DFT results

SevenNet-0 (machine-learned potential) predicts that HfSc2PdCu2Zn3 (#38) has a formation energy from the elements of -0.42 eV per atom. PBEsol predicts that VCoPt2 (#123) has a density of electronic states g(E) within roughly 0.4 eV on either side of the Fermi level of 1.341 states/eV per atom, a spin polarisation in the vicinity of the Fermi level of 13.38 % and a max. atomic spin moment ms of 0.380 μB.